Simulation summary

compound, space group, theory, energy relative to the I4/mcm structure [meV/atom]
SRO (SrRuO3), Cmcm, LDA, 19.81
perovskite lanthanum scandate, -, PBEsol, -52.66